## diamond (C), substitutional Be, charge 0, spin 1, about Cs symmetry, nucleus: C with 3 C at 1.50 to 1.52 Å and 1 Be at 1.61 Å, 2.74 Å from the atom with the most spin
HSE06 results
isotropic HFCC for ¹³C: 5.89 MHz
anisotropic ¹³C HFC A_aniso (A∥ = A_iso + 2A_aniso): 4.31 MHz
spin density integrated over the atom's Voronoi cell: 0.068 electrons
s contribution to the site's PAW-sphere spin magnetisation: 0.003 electrons
atomic p spin population ρ_p (PAW sphere): 0.046 electrons

## 4H-SiC in P63mc, P on C's site next to vanadium (V, which isn't a vacancy) on Si's site, 4H polytype, charge 0, spin 1, on the quasi-cubic site of C and the quasi-cubic site of Si, about C3v symmetry, nucleus: C with 4 Si at 1.93 to 1.94 Å and 1 V at 2.47 Å, 2.47 Å from the atom with the most spin
PBEsol on HSE06 geometries results
isotropic HFCC for ¹³C: -2.66 MHz
anisotropic ¹³C HFC A_aniso (A∥ = A_iso + 2A_aniso): -0.02 MHz
spin density integrated over the atom's Voronoi cell: 0.033 electrons